Simulation summary

formula & symmetry & case & measured & theory & result \\
\hline
ZrPaSrNaO$_{6}$ & R3 & - & - & r2SCAN & incompressibility 80 GPa \\
SrThO$_{3}$ (strontium thorate) & R3c & (11$\bar{2}$0) slab & - & r2SCAN & ionization potential (IP) 4.88 eV \\
Fe3Ir13 & Amm2 & - & - & r2SCAN & maximum magnetic moment on an individual atom 3.21 μ_B; saturation magnetisation μ_0M_s 0.00 T; unsigned degree of spin polarisation at E$_{F}$ 0.00 %; E(lowest non-FM order) − E(FM) -85 meV per magnetic atom \\
hafnium vanadium aluminum carbide (Hf$_{2}$V$_{4}$Al$_{3}$C$_{3}$) & C2/c & - & - & r2SCAN & modulus of rigidity 126 GPa; tensile modulus 306 GPa \\
Cd$_{3}$SF$_{4}$ & R$\bar{3}$m & - & - & HSE06 & calculated bandgap energy 2.15 eV \\
Ti$_{9}$O$_{2}$N$_{8}$ & C2/m & - & - & r2SCAN & calculated bandgap energy 0.00 eV \\
calcium magnesium titanium oxide (CaMgTiO$_{4}$) & Pnma & - & - & r2SCAN & volume per atom 13.1 A^3/atom \\
Ru$_{4}$TiBa$_{6}$CsO$_{18}$ & P$\bar{3}$m1 & - & - & PBEsol & modulus of rigidity 40 GPa; tensile modulus 101 GPa \\
barium yttrium oxide (Ba$_{3}$Y$_{4}$O$_{9}$) & R32 & - & - & r2SCAN & net magnetic moment μ 0.00 μ_B/atom \\
SrO (strontium oxide) & P2$_{1}$/c & - & SrO (Fm-3m): shear modulus 58.1 GPa (298 K); SrO (cubic, Fm-3m): Young's modulus 143 GPa (293 K, polycrystal average from single-crystal data) & r2SCAN & modulus of rigidity 47 GPa; tensile modulus 118 GPa \\
BeZrHfGe$_{3}$Se & P4/nmm & compare: mixture & - & BEEF-vdW & E$_{f}$ (BEEF-vdW) -0.594 eV/atom; σ(ΔE$_{f}$) over the BEEF-vdW ensemble 0.131 eV/atom; uncertainty in the energy above the competing-phase mixture 33 meV per atom; share of ensemble functionals that energetically favor it over the mixture of competing phases 9 % \\
Ni$_{3}$Ge$_{2}$Si & P2$_{1}$/c & - & - & PBEsol & calculated bandgap energy 0.00 eV \\